Computed values

The (110) surface of InScN2 (P4/mmm) (film 6.8 angstroms in thickness) was studied in r²SCAN, where its electron affinity χ equals 3.75 eV. Within GGA-PBE, a neutral N vacancy (V_N) (site 3 of 3) in GaIn2Sc6N9 (P-31m) (36-atom cell, μi = μi(pure element)) is found to have a ΔEf of 3.73 eV. The (001) surface of Au2Ti (I4/mmm) (film 12.7 angstroms in thickness) was studied in AM05 (remark: doubtful: it includes the strain energy of another functional's geometry), where its specific surface energy equals 2.09 J m⁻². Within PBE+D3(BJ), a neutral Ga vacancy (V_Ga) (site 3 of 4) in δ-gallium(II) selenide (P63mc) (48-atom supercell) is found to have an avg. 1NN radial relaxation around the defect (+ outward, − inward) of -0.626 Å and a largest displacement magnitude among host-lattice atoms of 1.198 Å. BaSrTiPbO6 (Cm) was studied in GGA-PBEsol, where its density equals 7.024 g/cm^3, its average nearest-neighbor distance equals 2.110 Å, its lattice constant a equals 9.969 Å, its lattice parameter b equals 5.772 Å, its lattice parameter c equals 5.803 Å and its interaxial angle β in the conventional cell equals 125.4 °. Within GGA-PBEsol, MgAs2O6 (C2/m) is found to have a transverse acoustic velocity vT in polycrystalline form of 3.022 km s⁻¹ and a Debye temperature derived from elastic moduli of 429.6 K. A neutral Al interstitial in TiNbAlC (P-3m1) (32-atom cell) was studied in DFT-LDA, where its largest displacement magnitude among host-lattice atoms equals 0.867 Å. The (10-10) surface of TiReSi (P-62m) (13.8 Å film) was studied in GGA-PBE, where its work function φ equals 4.50 eV. GeSiO4 (C2) was studied in GGA-PBEsol, where its calculated width of the largest electronic gap close to EF equals 4.092 eV and its calculated gap between the highest occupied and lowest unoccupied levels equals 4.092 eV. Within optB88-vdW, δ′-NbN (P63/mmc) is found to have a near-Fermi-level density of states (DOS, window half-width ≈ 0.2 eV) of 0.200 states/eV per atom and a mean magnitude of the group velocity on the Fermi surface of 4.608 10⁵ m/s. Within SevenNet-l3i5+D3(BJ) (machine-learned potential), a freestanding sheet of MoWSe3Te (C2/m) (2-layer-thick film) is found to have a cleavage energy Ecl of 0.64 J m⁻². V substituting for Ti (site 1 of 3) in TiSiC2 (P3m1) (1 in 9) was studied in GGA-PBEsol, where its net μ_spin per cell equals 1 Bohr magnetons and its highest spin magnetic moment among all atomic sites equals 0.112 Bohr magnetons.